| Crystal | System | Method | Remark | Result |
|---|---|---|---|---|
| substrate-free ZrO2 film with a thickness of 6 cation layers, cut parallel to the (001) plane of the polar Pca21 crystal | polar along c, 1×2 in-plane supercell, 2 ion pairs adsorbed (OH⁻ on the positive side, H⁺ on the negative side), 2 substitutional gadolinium on zirconium sites and 1 oxygen vacancy per 53 Å² supercell, dopants in the cation plane nearest the positive polar surface | r²SCAN+rVV10 | not checked against measurements; includes a lasting rearrangement of the host | dopant solution energy (bixbyite Gd2O3 consumed, monoclinic ZrO2 formed) -0.325 eV per Gd |
| free-standing (101)-oriented anatase TiO2 film (I41/amd, 6 cation layers thick) | 2×1 cell, bare faces, 2 gadolinium in place of titanium and 1 oxygen vacancy per 39 Å² cell, dopants in the middle layers | LDA on r²SCAN+rVV10 geometries | not checked against measurements | solution energy (taking up bixbyite Gd2O3 and giving off rutile TiO2) 1.067 eV per Gd; doping-induced change in vacuum-level offset (absolute value) 0.24 eV |
| isolated slab with 6 metal-atom layers built from bulk P42/nmc Hf0.5Zr0.5O2 in the (101) orientation | indexed on a 3.6 × 3.6 × 5.2 Å cell, Hf and Zr in alternate planes, with 2 H2O taken up on each face, doped with 2 Gd for Hf and 1 O vacancy per 45 Å² cell, dopants in the second cation layer at the face with the higher vacuum level before doping | LDA on r²SCAN+rVV10 geometries | not checked against measurements; includes a lasting rearrangement of the host; includes a move of the O vacancy to the surface | dopant solution energy (bixbyite Gd2O3 consumed, monoclinic HfO2 formed) -0.468 eV per Gd |
| substrate-free HfO2 film 6 cation layers thick, cut parallel to the (001) plane of the antipolar Pbca crystal | orientation referred to a 10.0 Å × 5.2 Å × 5.0 Å cell, uncovered faces, each 52 Å² cell containing 2 Gd in place of central-layer Hf plus 1 O vacancy | LDA on r²SCAN+rVV10 geometries | not checked against measurements; includes a rearrangement of a face | dopant solution energy (bixbyite Gd2O3 consumed, monoclinic HfO2 formed) 0.218 eV per Gd; doping-induced change in vacuum-level offset (absolute value) 1.04 eV |